First-principles data

Nb3S5 in P1, (10-1) surface, ending in 5 S over 5 Nb, 5 S and Nb and, on the other side, ending in Nb over 5 S by r2SCAN meta-GGA => γ_avg 0.65 J m-2, tensile surface stress averaged over both faces and all in-plane directions 0.1 N/m
titanium digermanide (TiGe₂) in P6₂22, (0001) face, TiGe₂-terminated, with TiGe₂ beneath by r2SCAN meta-GGA => surface energy γ 1.59 J m-2